At the HSE06 level, a mercury dopant on a silver site (Hg_Ag) (site 1 of 2) in Ag2TlAlS4 (I-4) (1-in-8 replacement) (remark: doubtful) shows a calculated largest energy gap near the Fermi level of 1.217 eV.
According to r2SCAN, the aragonite CaCO3 (001) surface (4.0 Å slab) has an electron affinity (EA) of 0.96 eV.